Calculations on titanium-site platinum in rutile (titanium(IV) oxide) (spin-polarized, total moment 1 μB at charge state +1 and 0 μB at charge state 0) with r²SCAN (remark: depends on the cell's size; such values missed their lab check) yield an effective phonon energy ħΩ in charge state +1, along the +1/0 configuration coordinate of 28 meV, a relaxation energy in charge state 0, from the equilibrium geometry of charge state +1 of 0.59 eV, a dimensionless Huang–Rhys coupling constant S for the defect relaxing in charge state 0 from its charge +1 geometry of 13, an effective phonon energy ħΩ in charge state 0, along the +1/0 configuration coordinate of 31 meV and a 0 K emission peak width (FWHM) for capture of a CBM electron by the +1 charge state of 0.44 eV.
With r2SCAN with semicore states, we obtain for an O atom (bonded to 2 In and 2 Zn at 2.01 to 2.27 Å) in amorphous In-Zn oxide (In:Zn = 5:1) (defect-free, quenched sample 5) (remark: such values missed their lab check; a learned potential made the glass) a ¹⁷O quadrupolar coupling constant C_Q of 3.68 MHz.